Simulation summary

With PBEsol ΔSCF on r2SCAN+rVV10 geometries, we obtain for a surface Mo atom (bonded to O and 10 Mo, and to C of the adsorbate; 0.9 Å below the adsorbate-free surface's top heavy atom) beside intact adsorbed AlMe3 on Mo(110) with half a monolayer of O adsorbed at three-fold hollows in a (2×1) pattern (areal coverage of 0.89 per square nanometer) (remark: its lab check passed, but had no case like this; at best metastable, as a reacted form is lower) a BE(Mo 3d5/2) relative to the Fermi edge with single-line experimental calibration of 228.12 eV and a ΔBE(Mo 3d5/2) vs. the substrate peak of 0.23 eV.